First-principles data

PBEsol run on GeSiCSn (Cm) finished: density of states within about 0.4 eV of the Fermi level = 0.071 states/eV per atom